## chalcopyrite CdGeAs2 (#122), Nb_Cd, 1 of 10 replaced
TASK results
total magnetic moment per cell: 1.074 Bohr magnetons
largest single-site spin moment (m_max): 0.749 Bohr magnetons

## AgAl4 (I4/mmm)
PBEsol results
volume: 16.2 A^3/atom